With LDA, we obtain for CSi2 in Imm2 an electronic density of states near the Fermi level (within about 0.2 eV) of 0.129 states/eV per atom.
Calculations on Nb2SnSe6 in P-3m1 with rev-vdW-DF2 yield a lowest q = 0 optical phonon frequency ν_opt (minus sign if imaginary) of 21.98 cm^-1.
Calculations on orthorhombic Al4PAs3 in Pmm2 with AM05 yield a CBM effective mass of 0.30 m_e.
With rev-vdW-DF2, we obtain for Cs2PtCl2Br2 in Pmm2 an E_f of -1.44 eV/atom.